Within DFT-HSE06, Pb₃Sn₂S₄Se (I4mm) is found to have a theoretical smallest direct gap of 0.242 eV.